Compound, Symmetry, System, Method, Result
TiZr2Ru, I4/mmm, -, PET-MAD-S 1.6 (machine-learned potential), lowest optical phonon at the zone centre (negative if imaginary) 117.4 cm⁻¹
Al1 In1 P2, P3m1, at 1 GPa, DFT-PBEsol, lowest optical phonon at the zone centre (negative if imaginary) 70.22 cm⁻¹; mean lattice thermal conductivity at 300 K 36.20 W/(m K); lattice thermal conductivity across the c axis at 300 K 40.73 W/(m K); lattice thermal conductivity along the c axis at 300 K 27.15 W/(m K); mean lattice thermal conductivity at 300 K with a single isotope of each element 36.32 W/(m K)